{"compound": "second transition state in the aqueous oxidation of the Si-Si bond of Si(SiH3)2F-SiH3 (a cluster model of silicon) by H2O2 with F⁻", "system": "3 further explicit waters, etchant at 1 mol/L, its parts already together, multistep oxidation; at this point: Si-O forms, Si-Si breaks, O-O breaks and 2 H transfers", "method": "B3LYP-D4/C-PCM", "d(Si–Si) for the bond to the leaving group [Å]": 2.473, "imaginary frequency magnitude [cm^-1]": 388}